First-principles data

Task: estimate the r²SCAN shifted to the HSE06 gap + spin-orbit coupling result for orthorhombic Ca3MgTe4 (calcium magnesium telluride) (Cmmm, #65).
Answer: zero-frequency electronic refractive index 2.50, clamped-ion dielectric permittivity ε(∞) 6.26, index of refraction n for 589 nm light 2.70, long-wavelength birefringence 0.006, double refraction for 589 nm light 0.015 and threshold energy for direct absorption of 1 per micrometer 2.69 eV

Task: estimate the r²SCAN shifted to the HSE06 gap result for monoclinic Na5V2N5 (sodium vanadium nitride) (C2/m, #12).
Answer: zero-frequency electronic refractive index 2.42, clamped-ion dielectric permittivity ε(∞) 5.84, index of refraction n for 589 nm light 2.66, long-wavelength birefringence 0.329, double refraction for 589 nm light 0.473 and threshold energy for direct absorption of 1 per micrometer 2.89 eV

Task: estimate the r²SCAN+rVV10 shifted to the HSE06 gap result for tetragonal K3AgSn3Se8 (potassium silver tin selenide) (P4/nbm, #125).
Answer: zero-frequency electronic refractive index 2.50, clamped-ion dielectric permittivity ε(∞) 6.24, index of refraction n for 589 nm light 2.87, long-wavelength birefringence 0.313, double refraction for 589 nm light 0.485 and threshold energy for direct absorption of 1 per micrometer 2.30 eV

Q: What does r²SCAN+rVV10 shifted to the HSE06 gap give for trigonal Cs2LiGaCl6 (cesium lithium gallium chloride) (P-3m1, #164)?
A: The zero-frequency electronic refractive index is 1.74, the clamped-ion dielectric permittivity ε(∞) is 3.01, the index of refraction n for 589 nm light is 1.76, the long-wavelength birefringence is 0.000, the double refraction for 589 nm light is 0.000 and the Abbe value is 45.

Q: What does r²SCAN shifted to the HSE06 gap give for Ca2NbN3 (Cmc21)?
A: The zero-frequency electronic refractive index is 2.31, the clamped-ion dielectric permittivity ε(∞) is 5.35, the index of refraction n for 589 nm light is 2.42, the long-wavelength birefringence is 0.072, the double refraction for 589 nm light is 0.075 and the Abbe value is 17.

Task: estimate the r²SCAN+rVV10 shifted to the HSE06 gap result for tetragonal K2OsCl4F2 (I4/mmm, #139).
Answer: zero-frequency electronic refractive index 1.76, clamped-ion dielectric permittivity ε(∞) 3.11, index of refraction n for 589 nm light 1.80, long-wavelength birefringence 0.111, double refraction for 589 nm light 0.120 and threshold energy for direct absorption of 1 per micrometer 3.21 eV

Q: What does r²SCAN+U shifted to the HSE06 gap give for MnFeF5 (C2/c)?
A: The zero-frequency electronic refractive index is 1.61, the clamped-ion dielectric permittivity ε(∞) is 2.60, the index of refraction n for 589 nm light is 1.68, the long-wavelength birefringence is 0.155, the double refraction for 589 nm light is 0.196 and the threshold energy for direct absorption of 1 per micrometer is 2.79 eV.

Q: What does r²SCAN+U+rVV10 shifted to the HSE06 gap give for lithiophorite (LiMn3Al2O6(OH)6)?
A: The zero-frequency electronic refractive index is 1.95, the clamped-ion dielectric permittivity ε(∞) is 3.81, the index of refraction n for 589 nm light is 2.02, the long-wavelength birefringence is 0.216, the double refraction for 589 nm light is 0.268 and the threshold energy for direct absorption of 1 per micrometer is 2.67 eV.

Q: What does r²SCAN+U+rVV10 shifted to the HSE06 gap give for monoclinic CdWF6 (cadmium tungsten fluoride) (C2/m, #12)?
A: The zero-frequency electronic refractive index is 1.63, the clamped-ion dielectric permittivity ε(∞) is 2.66, the index of refraction n for 589 nm light is 1.66, the long-wavelength birefringence is 0.090, the double refraction for 589 nm light is 0.103 and the threshold energy for direct absorption of 1 per micrometer is 2.56 eV.

Q: What does r²SCAN+rVV10 shifted to the HSE06 gap give for monoclinic C6H8ClNO3 (P21/c, #14)?
A: The zero-frequency electronic refractive index is 1.70, the clamped-ion dielectric permittivity ε(∞) is 2.90, the index of refraction n for 589 nm light is 1.74, the long-wavelength birefringence is 0.162, the double refraction for 589 nm light is 0.183 and the Abbe value is 25.

Q: What does r²SCAN shifted to the HSE06 gap give for orthorhombic LiAgMgCl4 (lithium silver magnesium chloride) (Imma, #74)?
A: The zero-frequency electronic refractive index is 1.74, the clamped-ion dielectric permittivity ε(∞) is 3.02, the index of refraction n for 589 nm light is 1.76, the long-wavelength birefringence is 0.016, the double refraction for 589 nm light is 0.017 and the Abbe value is 43.

Q: What does r²SCAN+rVV10 shifted to the HSE06 gap give for K2CaYbP2 (P-4m2)?
A: The zero-frequency electronic refractive index is 2.37, the clamped-ion dielectric permittivity ε(∞) is 5.62, the index of refraction n for 589 nm light is 2.60, the long-wavelength birefringence is 0.105, the double refraction for 589 nm light is 0.223 and the threshold energy for direct absorption of 1 per micrometer is 1.66 eV.

Task: estimate the r²SCAN shifted to the HSE06 gap + spin-orbit coupling result for monoclinic Cs2TlYBr6 (cesium thallium yttrium bromide) (P21/c, #14).
Answer: zero-frequency electronic refractive index 1.83, clamped-ion dielectric permittivity ε(∞) 3.34, index of refraction n for 589 nm light 1.88, long-wavelength birefringence 0.019, double refraction for 589 nm light 0.021 and Abbe value 22

Q: What does r²SCAN+U shifted to the HSE06 gap give for MgCoSiO4 olivine?
A: The zero-frequency electronic refractive index is 1.72, the clamped-ion dielectric permittivity ε(∞) is 2.97, the index of refraction n for 589 nm light is 1.74, the long-wavelength birefringence is 0.050, the double refraction for 589 nm light is 0.053 and the Abbe value is 57.

Q: What does r²SCAN+rVV10 shifted to the HSE06 gap give for orthorhombic Cs2MnTiS4 (cesium manganese titanium sulfide) (Fddd, #70)?
A: The zero-frequency electronic refractive index is 2.04, the clamped-ion dielectric permittivity ε(∞) is 4.18, the index of refraction n for 589 nm light is 2.15, the long-wavelength birefringence is 0.204, the double refraction for 589 nm light is 0.246 and the threshold energy for direct absorption of 1 per micrometer is 2.79 eV.

Task: estimate the r²SCAN shifted to the HSE06 gap result for monoclinic Ag2Cr2O7 (silver chromium oxide) (C2/m, #12).
Answer: zero-frequency electronic refractive index 2.59, clamped-ion dielectric permittivity ε(∞) 6.69, index of refraction n for 589 nm light 3.52, long-wavelength birefringence 0.360, double refraction for 589 nm light 1.013 and threshold energy for direct absorption of 1 per micrometer 2.14 eV

Task: estimate the r²SCAN+rVV10 shifted to the HSE06 gap result for MoO2F2 (Pmc21).
Answer: zero-frequency electronic refractive index 1.73, clamped-ion dielectric permittivity ε(∞) 2.98, index of refraction n for 589 nm light 1.77, long-wavelength birefringence 0.184, double refraction for 589 nm light 0.209 and Abbe value 24

Task: estimate the r²SCAN+rVV10 shifted to the HSE06 gap result for monoclinic C3H3CsN2O3S (P21/c, #14).
Answer: zero-frequency electronic refractive index 1.67, clamped-ion dielectric permittivity ε(∞) 2.78, index of refraction n for 589 nm light 1.69, long-wavelength birefringence 0.087, double refraction for 589 nm light 0.095 and Abbe value 46

Task: estimate the r²SCAN shifted to the HSE06 gap result for trigonal Rb3Ag2MgF9 (rubidium silver magnesium fluoride) (P-3m1, #164).
Answer: zero-frequency electronic refractive index 3.32, clamped-ion dielectric permittivity ε(∞) 11.0, index of refraction n for 589 nm light 0.20, long-wavelength birefringence 1.268, double refraction for 589 nm light 0.269 and threshold energy for direct absorption of 1 per micrometer 0.41 eV

Q: What does r²SCAN+rVV10 shifted to the HSE06 gap give for triclinic C16H16N2O10Zn (P1, #1)?
A: The zero-frequency electronic refractive index is 1.72, the clamped-ion dielectric permittivity ε(∞) is 2.95, the index of refraction n for 589 nm light is 1.75, the long-wavelength birefringence is 0.275, the double refraction for 589 nm light is 0.305 and the Abbe value is 27.

Q: What does r²SCAN+rVV10 shifted to the HSE06 gap give for Rb3As (P63/mmc)?
A: The zero-frequency electronic refractive index is 2.65, the clamped-ion dielectric permittivity ε(∞) is 7.01, the index of refraction n for 589 nm light is 2.25, the long-wavelength birefringence is 0.237, the double refraction for 589 nm light is 1.111 and the threshold energy for direct absorption of 1 per micrometer is 0.62 eV.

Task: estimate the r²SCAN+rVV10 shifted to the HSE06 gap result for tetragonal Cs2SnBr5F (I4mm, #107).
Answer: zero-frequency electronic refractive index 1.81, clamped-ion dielectric permittivity ε(∞) 3.28, index of refraction n for 589 nm light 1.86, long-wavelength birefringence 0.039, double refraction for 589 nm light 0.042 and Abbe value 19

Q: What does r²SCAN+U shifted to the HSE06 gap give for orthorhombic TlNiGaO4 (thallium nickel gallium oxide) (Imma, #74)?
A: The zero-frequency electronic refractive index is 2.14, the clamped-ion dielectric permittivity ε(∞) is 4.56, the index of refraction n for 589 nm light is 2.24, the long-wavelength birefringence is 0.026, the double refraction for 589 nm light is 0.025 and the threshold energy for direct absorption of 1 per micrometer is 2.80 eV.

Task: estimate the r²SCAN shifted to the HSE06 gap result for triclinic Na2AgCuF8 (sodium silver copper fluoride) (P-1, #2).
Answer: zero-frequency electronic refractive index 1.60, clamped-ion dielectric permittivity ε(∞) 2.57, index of refraction n for 589 nm light 1.64, long-wavelength birefringence 0.338, double refraction for 589 nm light 0.380 and Abbe value 21